Computed values

Formula	Case	Functional	Remark	Result
wurtzite GaN doped with 4.17% Y on the cation sites	no applied stress, one SQS realization with cell contents Ga46Y2N48	HSE06 on r2SCAN+rVV10 geometries	this method missed its lab check	calculated band gap (counting any defect levels) 3.26 eV
the reaction Ru(CO)5* → Ru(CO)4* + CO* on Ru(0001)	-	optB88-vdW//rev-vdW-DF2	the same calculation in rev-vdW-DF2 missed its lab check; it probably has a faster way to split; a reactant or product has no intact minimum	transition-state energy relative to the gas-phase reactant -4.31 eV
amorphous SiO2 with 4.1 OH per nm²	reaction O-[C3H9Si]* + CoCp2 → O-Co(C5H5)* + [C3H9Si]C5H5 (CoCp2 = bis(cyclopentadienyl)cobalt) at a full inhibitor layer of (dimethylamino)trimethylsilane (bound by SiMe3(NMe2) + H* → SiC3H9* + C2H7N; 2.8 per nm²), 1.45 nm² cell, gas at 10 Pa	transition-state theory on r2SCAN+rVV10	not checked against measurements; from a constrained structure, not a true saddle; one patch of a glass that a learned potential made; the slab has a lower form; with estimated vibrations	log10(ν / s⁻¹) of the reaction out of the adsorbed state at 250 °C 11.2; log10 of the forward rate constant from the adsorbed state (s⁻¹) at 250 °C -22.5
the third transition state in the aqueous cleavage of the Si-O bond of Si(OH)-O at a corner of the prism Si6O9, on the edge between its two triangles, whose other corners bear H (a cluster model of SiO2) by HF2⁻	3 further explicit waters, etchant at 1 mol/L, associative path; at this point: Si-O breaks and H transfer	B3LYP-D4/C-PCM	-	length of the Si–O bond to the leaving group 1.969 angstrom; unsigned wavenumber of the imaginary mode 624 cm-1
gas-phase reaction WCl6 + H2 → WHCl5 + HCl	-	transition-state theory on ωB97M-V//PBE0-D3(BJ)	not checked against measurements	log10 k_eff (s⁻¹) per molecule at 100 Pa co-reactant pressure and 200 °C -9.1; log10 k_eff (s⁻¹) per molecule at 100 Pa co-reactant pressure and 300 °C -6.7; log10 k_eff (s⁻¹) per molecule at 100 Pa co-reactant pressure and 400 °C -5.0
clean (010)-oriented NiSi surface (Pnma convention, b shorter than a and c)	Cl atom (bonded to Si of the surface) of reacted PCl3 (split into Cl2P (on Ni and Si) and Cl (on Si)), adsorbate coverage of 0.89 per nm²	r2SCAN ΔSCF on r2SCAN+rVV10 geometries	not checked against measurements; the thin slab distorts; the surface is metastable, as it has a lower form; other products may be lower	Cl 2p3/2 binding energy shift relative to Cl bonded to P in gas-phase PCl3 (work function of the adsorbate-free surface added) -3.02 eV; Cl 2p3/2 XPS shift due to initial-state effects, relative to P-bound Cl in PCl3 vapor, after adding the work function of the surface without adsorbate -0.71 eV; final-state relaxation contribution to the Cl 2p3/2 chemical shift from chlorine bonded to phosphorus in the free PCl3 molecule, vacuum-referenced by adding the adsorbate-free surface's work function -2.31 eV
acetone adsorbed on TiN(111), with a full layer of NH in the places of the next N	coverage 1.08 per nm², intact	r2SCAN+rVV10	not checked against measurements; an idealized termination	binding energy to the surface (negative if bound) -0.43 eV
(01-12) face of α-AlF3 after addition of one AlF3 formula unit	ligand transfer F* + SiCl4 → Cl* + SiFCl3, which hands Cl to the added Al atom (originally bonded to 5 F; already with 1 Cl in place of as many F), surface unit cell of 1.92 nm²	r2SCAN+rVV10	not checked against measurements	initial-state adsorption energy E_ads (negative values indicate binding) -0.63 eV; ΔEr from isolated reactants to desorbed products 0.02 eV; energy change from the separated reactants to the products as adsorbed, desorption not included -1.02 eV; desorption energy of the product molecule 1.04 eV
bcc W	point defect Hf_W	RPBE	the same calculation in PBEsol missed its lab check	relaxation volume 3.9 Å^3; dE_f/dε for biaxial strain in the (110) plane, tension positive -84 meV/%; strain derivative of the defect formation energy under uniaxial tension along [100] -32 meV/%
transfer of Nb4Cl16F4 from the crystal to the gas phase	molecular solid, space group: P-1, formula units per primitive cell: 1	PBE0-D4//rev-vdW-DF2	the same calculation in rev-vdW-DF2 missed its lab check on differences between like compounds	magnitude of the static lattice energy (vibrations neglected) 142.4 kJ mol⁻¹; enthalpy change on sublimation at 298 K 137.6 kJ mol⁻¹; D4 dispersion correction to the static sublimation energy 168.7 kJ mol⁻¹
vacuum-separated ZrO2 (-101) slab containing 8 cation layers and constructed from the monoclinic structure (space group P21/c)	3 O adsorbed as peroxide per 35 Å² cell on each surface	r2SCAN+rVV10	not checked against measurements	mean bond length in cation plane 1 from each surface, averaged over both sides 2.157 angstrom; mean bond length in cation plane 2 from each surface, averaged over both sides 2.153 angstrom; mean bond length in cation plane 3 from each surface, averaged over both sides 2.142 angstrom; mean bond length in cation plane 4 from each surface, averaged over both sides 2.143 angstrom
gaseous MnBr(CO)5	name: bromopentacarbonylmanganese	ωB97M-V without VV10//ωB97X-D3(BJ)	not checked against measurements	electronic contribution to the mean static polarizability 18.2 Å^3